Simulation summary

Task: estimate the PBEsol result for the (11-20) surface of CoAg (R-3m) (6.7 Å film).
Answer: surface formation energy 1.43 J/m2

Task: estimate the PBE result for the (11-20) surface of InAlSb2 (R3m) (9.1 Å film).
Answer: surface formation energy 0.41 J/m2

Q: What does PBEsol give for the (100) surface of In2O3 (C2/m) (17.4 Å film)?
A: The surface formation energy is 0.88 J/m2.

Q: What does MACE-MPA-0 (machine-learned potential) give for the (010) surface plane of orthorhombic ditantalum pentoxide (Pmmn, No. 59) (13.0 Å thin film) (remark: doubtful)?
A: The surface formation energy is 0.69 J/m2.